First-principles data

Within r2SCAN+rVV10, NaGdBr₄ (P-1) is found to have a Qox (first step, Na extraction) of 54 mAh/g and a gravimetric sodium storage capacity in the initial reduction step of 27 mAh/g.